DFT results

Q: What does the Boltzmann equation for a metal (r²SCAN, scaled by Ziman's formula, with PBEsol's spin-orbit correction) give for hexagonal N2 Nb1 Ta1 in P-6m2 (spin-orbit: if heavy)?
A: The r2SCAN Ziman electron-phonon resistivity at 77 K, SOC-corrected where applicable is 2.70 μΩ-cm.

Task: estimate the the Boltzmann equation for a metal (r²SCAN, scaled by Ziman's formula, with PBEsol's spin-orbit correction) result for tetragonal Ca1 Sb1 Zr1 in P4/nmm (spin-orbit: if heavy).
Answer: r2SCAN Ziman electron-phonon resistivity at 77 K, SOC-corrected where applicable 4.35 μΩ-cm

Task: estimate the the Boltzmann equation for a metal (r²SCAN, scaled by Ziman's formula, with PBEsol's spin-orbit correction) result for HfNbC in Pmn21.
Answer: r2SCAN Ziman electron-phonon resistivity at 77 K, SOC-corrected where applicable 4.14 μΩ-cm

Task: estimate the the Boltzmann equation for a metal (r²SCAN, scaled by Ziman's formula, with PBEsol's spin-orbit correction) result for tetragonal Hf2 Os4 Sc1 Zr1 in I4/mmm (spin-orbit: if heavy).
Answer: r2SCAN Ziman electron-phonon resistivity at 77 K, SOC-corrected where applicable 0.56 μΩ-cm

Task: estimate the the Boltzmann equation for a metal (r²SCAN, scaled by Ziman's formula, with PBEsol's spin-orbit correction) result for trigonal Al1 Cr8 Ta3 in P3m1.
Answer: r2SCAN Ziman electron-phonon resistivity at 77 K, SOC-corrected where applicable 4.15 μΩ-cm

Task: estimate the the Boltzmann equation for a metal (r²SCAN, scaled by Ziman's formula, with PBEsol's spin-orbit correction) result for orthorhombic As1 Ni2 Sb1 in Pmmn (spin-orbit: if heavy).
Answer: r2SCAN Ziman electron-phonon resistivity at 77 K, SOC-corrected where applicable 2.60 μΩ-cm

Q: What does the Boltzmann equation for a metal (r²SCAN, scaled by Ziman's formula, with PBEsol's spin-orbit correction) give for rhombohedral C4 Mo3 Re2 in R3m (spin-orbit: if heavy)?
A: The r2SCAN Ziman electron-phonon resistivity at 77 K, SOC-corrected where applicable is 3.10 μΩ-cm.

Q: What does the Boltzmann equation for a metal (r²SCAN, scaled by Ziman's formula, with PBEsol's spin-orbit correction) give for Cu3Ti-type Cu3Sn?
A: The r2SCAN Ziman electron-phonon resistivity at 77 K, SOC-corrected where applicable is 1.20 μΩ-cm.